First-principles data

Compound & Case & Functional & Remark & Burstein–Moss shift ΔEBM (undoped host, rigid bands, same electron concentration) [eV] & Rigid-band electron optical effective mass of the undoped host at equal carrier density [m₀] & Unscreened Drude plasma frequency of the pure host with equivalent rigid-band electron doping [eV] \\
\hline
GaAs (F-43m) at a substitutional Te doping level of 6.9×10²⁰ cm⁻³ (As-site dopant fraction x = 3.12%) & periodic dopants in the neutral charge state, lattice vectors of the r2SCAN-relaxed undoped host, spin-orbit effects omitted & TASK on r2SCAN geometries & the same calculation in HSE06 missed its lab check & 0.728 & 0.209 & 2.13 \\